Computed values

Within r²SCAN+rVV10, tetrakis(dimethylamido)hafnium adsorbed on a full inhibitor layer of 1,2-ethanedithiol (bound by ethanedithiol → C2H4* + 2 S* + H2; 2.0 per nm²), less one molecule per cell, on bare W(110) (1.48 nm² cell) is found to have a nearest-neighbour distance from the molecule's Hf to inhibitor S of 2.82 Å, a height of the precursor Hf atom above the topmost heavy atom of the undisturbed layer of 2.6 Å and a net Bader charge of the adsorbed molecule of 0.16 e.